First-principles data

| Crystal | Space group | Functional | C rms displacement from equilibrium along a, ⟨u_a²⟩^(1/2), at 298 K [Å] | rms displacement of C along the b axis at 298 K [Å] | u_rms,∥c(C, 298 K) [Å] | O rms displacement from equilibrium along a, ⟨u_a²⟩^(1/2), at 298 K [Å] | rms displacement of O along the b axis at 298 K [Å] | u_rms,∥c(O, 298 K) [Å] |
|---|---|---|---|---|---|---|---|---|
| FeC2O4·2H2O | C2/c | r2SCAN+U+rVV10 | 0.135 | 0.097 | 0.121 | 0.168 | 0.114 | 0.142 |